Q: What does HSE06 give for a (11-20) slab of AlBN2 (space group P3m1) (7.1 Å thick film)?
A: The electron affinity (EA) is 2.13 eV.

Q: What does LDA give for the (11-20) surface of Hg2AsI (space group R3m) (6.7 Å film)?
A: The surface energy is 0.19 J m-2.

Task: estimate the PBE+D3(BJ) result for a two-dimensional (2D) nanosheet of YCI (space group C2/m) (1 layer thick).
Answer: work function φ 4.36 eV

Task: estimate the HSE06@PBE result for a (100) slab of lithium hafnate (space group C2/m) (9.3 Å thick film).
Answer: computed smallest valence-to-conduction band gap at the same k-point 6.310 eV

Q: What does PBE+D3(BJ) give for CdZn5S4Se2 (space group Cm)?
A: The computed band gap Eg is 1.47 eV.

Q: What does PBE give for Hf2S (space group P63/mmc)?
A: The mean atomic volume is 19.5 Å3/atom.

Task: estimate the MS2 result for Ge_As (4-fold site) in FeNiAs4 (space group R-3m) (1 out of 16) (remark: doubtful: it includes the strain energy of another functional's geometry).
Answer: energy of substitution -0.11 eV

Task: estimate the PBE0@PBE result for Tl4Ga4SeSTe6 (space group Amm2).
Answer: computed band gap Eg 1.64 eV

Task: estimate the PBE result for a (11-20) slab of ordered Zr0.5Ti0.5N (space group R-3m) (6.2 Å thick film) (remark: doubtful: it includes the strain energy of another functional's geometry).
Answer: surface energy 2.61 J m-2

Task: estimate the rev-vdW-DF2 result for the (001) surface of TiB (space group Pnma) (4.5 Å film).
Answer: density of states N(E) averaged over approximately EF ± 0.2 eV 0.979 states/eV per atom

Task: estimate the PBE result for Sr2SbVO6 (space group Amm2) (remark: doubtful: it includes the strain energy of another functional's geometry).
Answer: formation enthalpy -2.31 eV per atom

Task: estimate the PBEsol result for the (11-20) surface of Sn2GeSeTe2 (space group P3m1) (6.5 Å film) (remark: doubtful: it includes the strain energy of another functional's geometry).
Answer: surface energy 0.47 J m-2